Formula  Method  Remark  Result
a-HfO2/crystalline NbTi interface, with 7 interfacial O atoms per nm²  DFT-r2SCAN  a learned potential made the glass; this method failed its lab check  eWF 3.746 eV
P21/m V2O5(001) on F-43m BP(111)B  r2SCAN+rVV10 with HSE06 band edges  -  barrier height for holes going from the film to the substrate -1.88 eV; barrier height for electrons going from the substrate to the film -0.99 eV
ZnTe0.125S0.875/Cd0.1875Zn0.8125S heterojunction, coherently strained to (001)-oriented Cd0.1875Zn0.8125S  HSE06 + spin-orbit coupling  -  barrier height for electrons going from the first layer to the second layer -0.157 eV; barrier height for holes going from the first layer to the second layer 0.572 eV; theoretical energy gap of the first layer 2.623 eV; theoretical energy gap of the second layer 3.038 eV
CdO(100) [Fm-3m] on a MoS2(0001) [P63/mmc] substrate  r2SCAN+rVV10 with HSE06 band edges  -  barrier height for holes going from the film to the substrate 0.02 eV; barrier height for electrons going from the substrate to the film -0.55 eV